| compound | system | theory | remark | result |
|---|---|---|---|---|
| amorphous indium gallium oxide with an atomic In:Ga ratio of 1:2 | O atom (neighbours Ga at 1.86 Å (which has 3 O), Ga at 1.88 Å (4 O), In at 2.25 Å (6 O); 2.88 Å from the defect) at an O vacancy (charge +1; the missing O was bonded to 1 In and 2 Ga; nearest metals Ga at 1.8 Å, Ga at 1.9 Å, In at 2.0 Å, Ga at 3.0 Å and Ga at 3.3 Å) | r2SCAN meta-GGA | a learned potential made the glass; this form is never the stable one in HSE06 | s-projected atomic spin population (PAW sphere) 0.007 electrons; on-site p spin magnetisation within the PAW radius 0.048 electrons |
| amorphous Ga-Zn oxide (Ga:Zn = 1:2) | Zn atom (neighbours O at 1.93, 1.95, 2.01 and 2.10 Å; nearest metal Zn at 2.76 Å; 5.08 Å from the defect) at an O vacancy (charge +1; the missing O was bonded to 1 Ga and 3 Zn; nearest metals Ga at 1.9 Å, Zn at 2.2 Å, Zn at 2.3 Å, Zn at 2.5 Å and Zn at 3.5 Å) | LAK on r2SCAN geometries | a learned potential made the glass; it may ionize in a larger cell; this form is never the stable one in HSE06 | s-projected atomic spin population (PAW sphere) 0.005 electrons; on-site p spin magnetisation within the PAW radius 0.004 electrons; local d spin magnetization in the PAW sphere 0.002 electrons |